Simulation summary

compound & space group & case & method & elastic strain energy per atom at a shear strain of 1.4% [meV atom⁻¹] & elastic strain energy per atom at a shear strain of 3.5% [meV atom⁻¹] & elastic strain energy per atom at a shear strain of 7% [meV atom⁻¹] & elastic strain energy per atom at a shear strain of 10.5% [meV atom⁻¹] & elastic strain energy per atom at a shear strain of 14% [meV atom⁻¹] & elastic strain energy per atom at a shear strain of 17.5% [meV atom⁻¹] \\
\hline
GaP & F-43m & in shear on (111) along [11-2], other stresses relaxed & r²SCAN & 0.6 & 3.6 & 13.9 & 30.2 & 51.8 & 77.9 \\